Calculated properties

formula & symmetry & theory & calculated energy band gap [eV] \\
\hline
MnCoAgGe & F-43m & SCAN & 0.00 \\